Q: What does r2SCAN give for Pd6AlBBi (P-6, hexagonal)?
A: The lattice constant a is 7.065 Å, the lattice constant c is 3.130 Å, the density is 10.86 g/cm³ and the mean distance to the nearest neighbour is 2.416 Å.

Task: estimate the PBEsol result for In3Ga2AlSb6 (C222, orthorhombic) (remark: without LO-TO splitting).
Answer: highest zone-center phonon frequency 296 cm-1

Q: What does LDA give for CoNiSi4 (R-3m, rhombohedral) (-1% (0001) biaxial strain)?
A: The volume is 12.2 Å³/atom.

Q: What does PBE give for MgLuIn3Zn3 (P-4m2) (remark: doubtful: it includes the strain energy of another functional's geometry)?
A: The formation energy is -0.11 eV/atom.

Task: estimate the PET-OMat-S (machine-learned potential) result for Ti3SnS8 (P-4m2, tetragonal).
Answer: lowest optical phonon at the zone centre (negative if imaginary) -103.9 cm⁻¹

Q: What does rigid-ion Morse (force field) give for Mg2TiSiO6 (R3) (+2.4% uniaxial strain along [11-20])?
A: The energy relative to the unstrained cell is 4.512 meV/atom and the uniaxial stress, positive in tension is 6.217 GPa.

Task: estimate the PET-OMat-S (machine-learned potential) result for Ba2HfTe4 (I4/mmm).
Answer: bulk modulus 36 GPa

Q: What does PBEsol give for CoMnCSe (Pmn21)?
A: The density is 7.088 g/cm³, the mean distance to the nearest neighbour is 2.010 Å, the lattice constant a is 2.872 Å, the lattice constant b is 6.655 Å, the lattice constant c is 5.023 Å and the mean distance from the Se site to its 7 nearest neighbours is 2.566 Å.